DFT results

FeOF (Pmn2₁, orthorhombic)
functional: r²SCAN+U
E above hull: 7 meV per atom
density ρ: 4.55 g/cm³
experiment: FeOF (rutile, P42/mnm): density 4.58 g/cm³ (X-ray density, X-ray cell)

TiO(SO₄) (Pnma, orthorhombic), hole-type charge carriers
functional: r²SCAN+SOC
Seebeck coefficient (1e+18 cm⁻³ doping, 600 K): 738 uV/K
Seebeck coefficient (1e+19 cm⁻³ doping, 600 K): 539 uV/K
Seebeck coefficient (1e+20 cm⁻³ doping, 600 K): 340 uV/K
Seebeck coefficient (1e+21 cm⁻³ doping, 600 K): 137 uV/K

NiFeGaO₄ (Imma, orthorhombic), at 300 K
functional: r²SCAN+U
phonon frequency below which 50% of the heat is carried for a grain size of 100 nm: 111 1/cm
phonon frequency below which 90% of the heat is carried for a grain size of 100 nm: 275 1/cm

Cs2Al2Sb2O7 (P-3m1), at 300 K
functional: DFT-r2SCAN
lattice thermal conductivity κL in the a direction: 3.4 W/(m K)
κph ∥ b: 3.4 W/(m K)
c-axis lattice thermal conductivity: 1.1 W/(m K)

MgZn(SO₄)₂ (P2₁/c, monoclinic), CB electrons
functional: r²SCAN+SOC
maximum S²σ/τ at 300 K: 3.1 ×10¹⁰ W/(m K² s)
maximum S²σ/τ at 600 K: 8.6 ×10¹⁰ W/(m K² s)
maximum S²σ/τ at 900 K: 16 ×10¹⁰ W/(m K² s)

CuGaSeS (I2₁2₁2₁, orthorhombic)
functional: r²SCAN+SOC
remark: The undoped crystal's own electrons and holes change the coefficient by 10 μV/K or more up to 10¹⁸ per cm³ at 900 K, and the second set's often at heavier doping and lower temperature too. Those values hang on the gap, and on giving electrons and holes the same relaxation time. r2SCAN usually makes a gap too narrow. HSE06 gives these bands a gap of 1.72 eV
undoped Seebeck coefficient at 600 K: -545 uV/K
undoped Seebeck coefficient at 900 K: -363 uV/K

CuPt-ordered Ga2AsP (R3m)
functional: HSE06+SOC
ni at 900 K: 6.6e+14 cm⁻³

beta-Na₂CuP₂O₇
functional: DFT-r2SCAN
percent a-axis strain at 1% volumetric strain: 0.32
percent change in lattice parameter b per 1% change in volume: 0.34
percentage change in lattice constant c for a volume change of 1%: 0.47

CrB₂ (P6₃/mmc, hexagonal)
functional: DFT-r2SCAN
rms vibrational amplitude of chromium along a single axis at T = 298 K: 0.046 angstrom
rms vibrational amplitude of boron along a single axis at T = 298 K: 0.058 angstrom

Rh₂CoSn (I4/mmm, tetragonal)
functional: DFT-PBEsol
minority-spin electron-phonon coupling constant λ: 0.30
minority-spin transport electron-phonon coupling constant: 0.40

Zn₂OSe (I4̄2d, tetragonal)
functional: DFT-r2SCAN
frequency of the strongest IR mode: 404 1/cm
integrated molar absorption coefficient of the strongest IR band: 850 km/mol
ΣI_IR: 1915 km/mol
highest LO frequency of the IR-active modes: 497 1/cm

Pt₂CuIn (P4/mmm, tetragonal)
functional: DFT-r2SCAN
pressure shift rate of the highest-frequency vibrational mode: 2.6 cm-1/GPa
γi of the highest-frequency mode: 2.54
lowest Grüneisen parameter among modes from 50 cm-1 upward: 2.54
B: 190 GPa

Na₃Fe₂S₄ (Pnma, orthorhombic)
functional: DFT-r2SCAN
root-mean-square displacement of sodium atoms along a at 298 K: 0.150 angstrom
root mean square displacement (RMSD) of Na along the crystallographic b axis at 298 K: 0.160 angstrom
√⟨u_c²⟩ of Na at 298 K: 0.163 angstrom
root-mean-square displacement of iron atoms along a at 298 K: 0.108 angstrom
root mean square displacement (RMSD) of Fe along the crystallographic b axis at 298 K: 0.097 angstrom
√⟨u_c²⟩ of Fe at 298 K: 0.116 angstrom

CuMg(SO₄)₂ (P2₁/c, monoclinic), at 300 K
functional: DFT-r2SCAN
cubic anharmonic force as a percentage of the harmonic force at classical thermal displacements: 13
percentage share of four-phonon interactions in the scattering of heat-conducting phonons: 16
percentage contribution of tunneling to thermal conductivity: 9

Ca₅Pd₂ (C2/c, monoclinic)
functional: DFT-r2SCAN
SC transition temperature (mu star = 0.10): 0.00 K
SC transition temperature (mu star = 0.16): 0.00 K

tetragonal PdO (P4₂/mmc, tetragonal), hole-type charge carriers
functional: r²SCAN+SOC
remark: The undoped crystal's own electrons and holes change the coefficient by 10 μV/K or more up to 10²¹ per cm³ at 300 K, up to 10²¹ at 600 K and up to 10²¹ at 900 K, and the second set's often at heavier doping and lower temperature too. Those values hang on the overlap, and on giving electrons and holes the same relaxation time. r2SCAN can close a real gap
Seebeck coefficient (1e+18 cm⁻³ doping, 300 K): 17 uV/K
Seebeck coefficient (1e+19 cm⁻³ doping, 300 K): 18 uV/K
Seebeck coefficient (1e+20 cm⁻³ doping, 300 K): 23 uV/K
Seebeck coefficient (1e+21 cm⁻³ doping, 300 K): 47 uV/K